| compound | space group | case | method | remark | ΔE_B(O 1s) relative to the same site in the perfect lattice [eV] | O 1s core-level binding energy shift relative to the average over O sites in the perfect crystal [eV] | initial-state contribution to the O 1s core-level shift relative to the same site in the perfect crystal [eV] | final-state contribution to the O 1s core-level shift relative to the same site in the perfect crystal [eV] |
|---|---|---|---|---|---|---|---|---|
| monoclinic hafnia | #14 | H interstitial neighboring the N interstitial, charge +2, atom: O with 1 N at 1.44 Å and 3 Hf at 2.21 to 2.39 Å, 1.4 Å from the defect | r²SCAN ΔSCF | such values missed their lab check | 3.29 | 3.04 | 3.09 | 0.20 |